According to DFT (LDA), Cs$_2$BaSrTe$_2$F$_2$ [P4mm] has a m$_e$* of 1.15 m_0.
At the DFT (r2SCAN) level, WAlO4 [P21/c] shows a DOS near E$_F$ (about ±0.4 eV) of 0.450 states/eV per atom.
At the DFT (PBEsol) level, Cu substituting for Fe (next to 8 Fe) in Fe9PtNi2 [P4/mmm] (1 in 18) shows a DOS near E$_F$ (about ±0.4 eV) of 1.335 states/eV per atom, a spin polarization near the Fermi level of -6.33 % and a largest single-site spin moment (m$_{max}$) of 2.551 μB.
At the DFT (r2SCAN) level, CsRbAu2O2 [Immm] shows a formation energy of -0.9 eV atom⁻¹.